DFT results

crystal; space group; system; method; remark; result
RbMgBi; P4/nmm; -; r2SCAN; -; average electron effective mass 0.09 m_e
PtZnIn; -; (110) surface slab, thickness of about 11 Å, with substitution of the outermost In by Al; HSE06; -; average DOS within approximately ±0.2 eV of the Fermi level 0.386 states/eV per atom
Ti2PtPdIn2; P-6m2; Zn substituting for In (next to 3 Pd, 2 Pt and 6 Ti), 1 in 12; PBEsol; -; ΔE_sub 0.0 eV
orthorhombic Ba2VN3; Cmcm; P_{N} center (6-fold site), 1 in every 18 substituted; HSE06; -; "computed maximum gap around the Fermi energy 2.073 eV; computed E_gap (HOMO-LUMO) 2.073 eV"
monoclinic SrCa5Ag6; P2/m; neutral V_{Ca} center (site 1 of 3), 24-atom simulation cell; r2SCAN+rVV10; -; average DOS within approximately ±0.4 eV of the Fermi level 0.590 states/eV per atom
tetragonal Pd3Ni; I4/mmm; (100) face, t_film = 3.8 Å; vdW-DF-cx; -; magnetic moment per atom 0.5 Bohr magnetons per atom
orthorhombic TaW5Mo6; Immm; -; HSE06; -; average DOS within approximately ±0.4 eV of the Fermi level 0.369 states/eV per atom
orthorhombic Sc4In3N7; Immm; neutral V_{Sc} center (site 1 of 2), pure-element reservoirs, 28-atom supercell; HSE06; doubtful: it includes the strain energy of another functional's geometry; defect formation enthalpy ΔH_f 11.3 eV
tetragonal CaCu4Zn4; I4/m; -; rMS-RPBEl; doubtful: it includes the strain energy of another functional's geometry; E_form -0.1 eV atom⁻¹
rock salt titanium(III) nitride; Fm-3m; Y_{Ti} center, 1 in every 16 substituted; PBEsol; doubtful; ΔE_sub 1.5 eV
orthorhombic Cd3ZnS2Se2; Amm2; (010) face, t_film = 15.8 Å; LDA; -; computed direct band gap 0.861 eV
trigonal Mg3CdZn4S8; P3m1; neutral V_{Mg} center (site 2 of 3), 64-atom simulation cell; HSE06; -; "computed maximum gap around the Fermi energy 2.348 eV; computed E_gap (HOMO-LUMO) 0.056 eV; M_tot per cell 1.978 μ_B; maximum spin magnetic moment on a single atom 0.409 μ_B"
SrB2C2; I4/mcm; -; PBEsol; -; average electron effective mass 0.84 m_e
tetragonal Li2CaHfF8; I-4; neutral Hf_{i} center, 24-atom simulation cell; r2SCAN; -; "M_tot per cell 2 μ_B; maximum spin magnetic moment on a single atom 0.274 μ_B"
tetragonal Cs4BaSrCd2As4; I-42m; -; HSE06; -; computed band gap 1.1 eV
tetragonal Ru4Ir4Co; I4/mmm; -; PBEsol; -; volume per atom 13 Å^3/atom
orthorhombic Pd6AgGa2; Fmmm; -; HSE06; -; average DOS within approximately ±0.4 eV of the Fermi level 0.262 states/eV per atom
monoclinic Ba4Ge2O; P21/m; Pb_{Ge} center (site 1 of 2), 1 in every 8 substituted; r2SCAN; -; average DOS within approximately ±0.4 eV of the Fermi level 0.291 states/eV per atom
monoclinic TiNbAl4; Pm; -; r2SCAN; -; "density 4.349 g/cm3; ⟨d_NN⟩ 2.712 Å; avg. distance from Ti to its 12 NNs 2.825 Å; avg. distance from Nb to its 12 NNs 2.842 Å"
monoclinic Si2S3Se; Cm; -; GW (G₀W₀@r2SCAN); -; "computed maximum gap around the Fermi energy 4.700 eV; computed E_gap (HOMO-LUMO) 4.700 eV"
CuGePSe; R3m; (11-20) surface, 17.3 Å film; LDA; -; work function φ 4.9 eV
monoclinic Mg3CdZn2Se6; Cm; neutral V_{Mg} center (site 2 of 3), pure-element reservoirs, 36-atom supercell; SevenNet-l3i5 (machine-learned potential); -; defect formation enthalpy ΔH_f 4.1 eV
orthorhombic Rh3GeBi2; Cmc21; (010) face, t_film = 10.1 Å; r2SCAN+D3(BJ); doubtful: the cell, or its vacuum, may be too small for this result; average DOS within approximately ±0.2 eV of the Fermi level 0.480 states/eV per atom
monoclinic Ni3CuSn3; Cm; (010) face, t_film = 10.1 Å; TM; -; computed band gap 0.0 eV